r2SCAN gives an O atom (neighbours Zn at 1.95 Å (which has 5 O), In at 2.10 Å (6 O), In at 2.10 Å (5 O); H at 2.25 Å; 2.25 Å from the defect) at an O vacancy holding one H (charge -1; as H on metal; the missing O was bonded to 3 In and 1 Zn; nearest metals Zn at 1.6 Å, In at 1.9 Å, In at 2.4 Å, In at 2.4 Å and Ga at 3.5 Å) in InGaZnO4 (amorphous) (remark: such values missed their lab check; a learned potential made the glass; metals trap two of the electrons, and in HSE06 such forms are almost never as stable as charge +1) a ¹⁷O C_Q of 4.10 MHz and an asymmetry parameter of the nuclear quadrupole interaction of 0.41.